DFT results

an adlayer of OH on Mo/N-terminated β-Mo2N(001), 1.08 nm² cell by RPBE//rev-vdW-DF2 (remark: not checked against measurements) => E$_f$ per adsorbate at 0.9 nm⁻² (average, referenced to H$_2$O(g) and H$_2$(g)) -0.53 eV, E$_f$ per adsorbate at 3.7 nm⁻² (average, referenced to H$_2$O(g) and H$_2$(g)) -0.75 eV, E$_f$ per adsorbate at 5.6 nm⁻² (average, referenced to H$_2$O(g) and H$_2$(g)) -0.72 eV, E$_f$ per adsorbate at 7.4 nm⁻² (average, referenced to H$_2$O(g) and H$_2$(g)) -0.69 eV, E$_f$ per adsorbate at 9.3 nm⁻² (average, referenced to H$_2$O(g) and H$_2$(g)) -0.68 eV, E$_f$ per adsorbate at 11.1 nm⁻² (average, referenced to H$_2$O(g) and H$_2$(g)) -0.62 eV
CH* adlayer on Mo–Si-terminated tetragonal MoSi$_2$(110), A = 1.25 nm² by r²SCAN+rVV10//rev-vdW-DF2 (remark: not checked against measurements; the surface itself rearranges; may be far too high, as forms that rebuild the surface were set aside) => E$_f$ per adsorbate at 9.6 nm⁻² (average, referenced to CH$_4$(g) and H$_2$(g)) 1.72 eV